Formula  Space group  Functional  Result
Ba2PbNbO6  Fm-3m  DFT-r2SCAN  atomic volume 15.7 A^3/atom
Sr<sub>7</sub>Tl<sub>6</sub>Br<sub>2</sub>  I4/mmm  r2SCAN+rVV10  E<sub>form</sub> -0.87 eV/atom